DFT results

According to PBEsol, AlN in the B4 (wurtzite) structure ((0001) film with ε$_{xx}$ = ε$_{yy}$ = -1% in the film plane, all dipoles reversed together via the layered hexagonal structure) (remark: not checked against measurements) has a ferroelectric switching energy barrier of 478.8 meV per formula unit.
At the DD-PBE0 on HSE06 geometries level, C$_\text{O}$ in zinc oxide (charge 0, spin 1, about C1 symmetry, nucleus: O with 4 Zn at 1.97 to 2.00 Å, 3.18 Å from the atom with the most spin, mean of 2 alike) (remark: the sign means little, as η is near 1) shows a ¹⁷O NQCC of 0.41 MHz.